Task: estimate the r2SCAN+SOC result for hole carriers in olivine-type Ca2SnS4.
Answer: Seebeck coefficient at 900 K and a carrier concentration of 1e+18 cm⁻³ 736 μV/K, Seebeck coefficient at 900 K and a carrier concentration of 1e+19 cm⁻³ 537 μV/K, Seebeck coefficient at 900 K and a carrier concentration of 1e+20 cm⁻³ 341 μV/K and Seebeck coefficient at 900 K and a carrier concentration of 1e+21 cm⁻³ 155 μV/K

Q: What does HSE06+SOC give for hole carriers in La2ZrO5 [Pnma]?
A: The Seebeck coefficient at 300 K and a carrier concentration of 1e+18 cm⁻³ is 694 μV/K, the Seebeck coefficient at 300 K and a carrier concentration of 1e+19 cm⁻³ is 496 μV/K, the Seebeck coefficient at 300 K and a carrier concentration of 1e+20 cm⁻³ is 300 μV/K and the Seebeck coefficient at 300 K and a carrier concentration of 1e+21 cm⁻³ is 111 μV/K.

Task: estimate the r2SCAN+rVV10 and r2SCAN result for GaAlSb2 [I-42d].
Answer: maximum thickness-shear electromechanical coupling coefficient k² 0.4 %, largest effective e31 of a substrate-clamped film 0.15 C/m2 and maximum harvesting FOM (e31,f)²/(ε_0ε_r) 0.2 GPa

Task: estimate the r2SCAN+SOC result for electrons in W2SeS3 [Pm] (remark: The undoped crystal's own electrons and holes change the coefficient by 10 μV/K or more up to 10¹⁸ per cm³ at 900 K, and the second set's often at heavier doping and lower temperature too. Those values hang on the gap, and on giving electrons and holes the same relaxation time. r2SCAN usually makes a gap too narrow. HSE06 gives these bands a gap of 1.39 eV).
Answer: maximum power factor per unit relaxation time (PF/τ) for Seebeck magnitudes ≥ 100 μV/K at 300 K 9.5 ×10¹⁰ W/(m K² s)

Q: What does r2SCAN meta-GGA give for MgSc2SnO6 [R3]?
A: The vibrational free energy F_vib at T = 50 K is 69 meV per atom, the vibrational free energy F_vib at T = 100 K is 69 meV per atom, the vibrational free energy F_vib at T = 200 K is 62 meV per atom, the vibrational free energy F_vib at T = 298 K is 49 meV per atom, the vibrational free energy F_vib at T = 600 K is -28 meV per atom and the vibrational free energy F_vib at T = 1000 K is -185 meV per atom.

Q: What does HSE06+SOC give for free carriers (electrons) in HfGe2F8 [C2/m]?
A: The Seebeck coefficient at 300 K and a carrier concentration of 1e+18 cm⁻³ is -642 μV/K, the Seebeck coefficient at 300 K and a carrier concentration of 1e+19 cm⁻³ is -444 μV/K, the Seebeck coefficient at 300 K and a carrier concentration of 1e+20 cm⁻³ is -249 μV/K and the Seebeck coefficient at 300 K and a carrier concentration of 1e+21 cm⁻³ is -72 μV/K.

Task: estimate the HSE06+SOC result for free carriers (electrons) in Sr2Sb2O7 [Imma].
Answer: maximum S²σ/τ at 300 K 2.4 ×10¹⁰ W/(m K² s), maximum S²σ/τ at 600 K 6.6 ×10¹⁰ W/(m K² s) and maximum S²σ/τ at 900 K 12 ×10¹⁰ W/(m K² s)

Q: What does r2SCAN+rVV10 give for AlGeTe3 [P-31m]?
A: The E_f is -0.29 eV per atom.

Task: estimate the r2SCAN meta-GGA result for W7Mo [Im-3m] (temperature: 300 K).
Answer: frequency below which phonons contribute 50% of κL 121 cm⁻¹ and frequency below which phonons contribute 90% of κL 170 cm⁻¹

Task: estimate the r2SCAN meta-GGA result for Ni2Ga2Al [P-3m1].
Answer: ωp (E ∥ a) 5.8 eV and c-axis plasma frequency 5.1 eV

Q: What does r2SCAN+SOC give for hole carriers in Cu2SnTe3 [Imm2] (remark: The undoped crystal's own electrons and holes change the coefficient by 10 μV/K or more up to 10²⁰ per cm³ at 300 K, up to 10²⁰ at 600 K and up to 10²¹ at 900 K, and the second set's often at heavier doping and lower temperature too. Those values, of which some even have their sign reversed, hang on the overlap, and on giving electrons and holes the same relaxation time. r2SCAN can close a real gap. HSE06 gives these bands no gap)?
A: The Seebeck coefficient at 600 K and a carrier concentration of 1e+18 cm⁻³ is -7 μV/K, the Seebeck coefficient at 600 K and a carrier concentration of 1e+19 cm⁻³ is -5 μV/K, the Seebeck coefficient at 600 K and a carrier concentration of 1e+20 cm⁻³ is 14 μV/K and the Seebeck coefficient at 600 K and a carrier concentration of 1e+21 cm⁻³ is 58 μV/K.

Task: estimate the r2SCAN meta-GGA result for SrMgB2O5 [P21/c].
Answer: Sr a-axis RMS displacement at 298 K 0.092 angstrom, root mean square displacement (RMSD) of Sr along the crystallographic b axis at 298 K 0.087 angstrom, Sr c-axis RMS displacement at 298 K 0.080 angstrom, Mg a-axis RMS displacement at 298 K 0.096 angstrom, root mean square displacement (RMSD) of Mg along the crystallographic b axis at 298 K 0.078 angstrom and Mg c-axis RMS displacement at 298 K 0.074 angstrom

Task: estimate the r2SCAN meta-GGA result for BaGa2O4 [Cmc2_1] (remark: signs depend on the cell's orientation).
Answer: ionic contribution to the clamped EO tensor element r42 1.20 pm/V, ionic contribution to the clamped EO tensor element r23 1.16 pm/V, ionic contribution to the clamped EO tensor element r33 -0.93 pm/V, ionic contribution to the clamped EO tensor element r13 0.41 pm/V and ionic contribution to the clamped EO tensor element r51 0.38 pm/V

Q: What does HSE06+SOC give for hole carriers in In2SnTe [I-42d]?
A: The Seebeck coefficient at 300 K and a carrier concentration of 1e+18 cm⁻³ is 423 μV/K, the Seebeck coefficient at 300 K and a carrier concentration of 1e+19 cm⁻³ is 244 μV/K, the Seebeck coefficient at 300 K and a carrier concentration of 1e+20 cm⁻³ is 93 μV/K and the Seebeck coefficient at 300 K and a carrier concentration of 1e+21 cm⁻³ is 34 μV/K.

Task: estimate the r2SCAN+U result for CaCr2O4 [Pmmn].
Answer: single-axis rms displacement u_rms (Ca, 298 K) 0.076 angstrom, single-axis rms displacement u_rms (Cr, 298 K) 0.057 angstrom and single-axis rms displacement u_rms (O, 298 K) 0.068 angstrom

Task: estimate the r2SCAN meta-GGA result for SrMg2(PO4)2 [P-3].
Answer: slope of Eg(T) at 300 K from lattice expansion alone -0.04 meV/K, zero-point lattice expansion (ZPLE) contribution to the band gap ZPR -31 meV and band gap shift at 300 K due to zero-point and thermal lattice expansion -34 meV